Simulation summary

Crystal & Symmetry & Case & Method & Remark & net spin within the atom's Voronoi cell [electrons] \\
\hline
Si & - & N in an interstitial position neighboring a Sn substitutional, charge 0, spin 1/2, about Cs symmetry, nucleus: Si with 4 Si at 2.33 to 2.36 Å, 3.75 Å from the atom with the most spin, mean of 2 alike & r2SCAN on HSE06 geometries & sensitive to the k-mesh & 0.029 \\
4H-SiC & P6$_{3}$mc, hexagonal & Si-site vacancy neighboring F substituting for C, 4H polytype, charge +2, spin 3/2, on the hexagonal site of Si and the quasi-cubic site of C, about Cs symmetry, nucleus: Si with 4 C at 1.85 to 1.90 Å, 1.85 Å from the atom with the most spin, mean of 2 alike, the lower in isotropic coupling's size of 2 such & PBEsol on HSE06 geometries & a state with opposed spins is lower; not HSE06's ground state & 0.015 \\
monoclinic HfO$_{2}$ & - & B in an interstitial position, charge +2, spin 1/2, about C1 symmetry, nucleus: Hf with 7 O at 2.05 to 2.27 Å, 2.91 Å from the atom with the most spin & DD-PBE0 on HSE06 geometries & this charge is never the stable one & 0.097 \\
beta-Si$_{3}$N$_{4}$ & - & Sb substituting for N, charge +1, spin 1/2, on the N site with 3 Si at a mean 1.74 Å, about Cs symmetry, nucleus: Si with 4 N at 1.72 to 1.74 Å, 4.17 Å from the atom with the most spin, mean of 2 alike & DD-PBE0 on HSE06 geometries & this charge is never the stable one & 0.005 \\